At the PET-OMat-S (machine-learned potential) level, a neutral Zn-on-La antisite in LaCu2Zn2 [I4/mmm] (25-atom cell, from the pure elements) shows a formation energy E<sub>f</sub> of 2.29 eV.
According to HSE, a neutral Co-on-Cu antisite defect in NbCo<sub>4</sub>Cu [F-43m, #216] (pure-element reservoirs, 24-atom supercell) (remark: doubtful: it includes the strain energy of another functional's geometry) has a formation energy E<sub>f</sub> of -0.77 eV.
At the rVV10 level, a neutral Li interstitial in V3O7 [Pmmn] (40-atom cell, V-rich) shows a formation energy E<sub>f</sub> of -2.77 eV.
At the GGA-PBEsol level, a neutral Al-on-Cr antisite defect in CrFe<sub>2</sub>Al [P4/mmm, #123] (pure-element reservoirs, 32-atom supercell) shows a formation energy E<sub>f</sub> of -1.34 eV.
According to rVV10, a neutral Zr-on-Hf antisite defect in HfZr<sub>3</sub>Bi<sub>4</sub> [Pmmn, #59] (pure-element reservoirs, 32-atom supercell) (remark: doubtful: it includes the strain energy of another functional's geometry) has a formation energy E<sub>f</sub> of -0.38 eV.
According to GGA-PBEsol, a neutral Au-on-Th antisite in K2ThAu2Te4 [C2/m] (36-atom cell, from the pure elements) has a formation energy E<sub>f</sub> of 5.42 eV.
At the SevenNet-l3i5 (machine-learned potential) level, a neutral Ni vacancy in Co5NiCu2 [Pmm2] (32-atom cell, from the pure elements) shows a formation energy E<sub>f</sub> of 1.31 eV.
According to r²SCAN, a neutral Sb vacancy in ScSbTe [I4/mmm] (30-atom cell, from the pure elements) (remark: doubtful) has a formation energy E<sub>f</sub> of -0.72 eV.